Calculated properties

Within r2SCAN+rVV10, ordered FeSe₁.₅S₀.₅ (Pc) is found to have a modulus of rigidity of 110 GPa and a Young's modulus E of 261 GPa.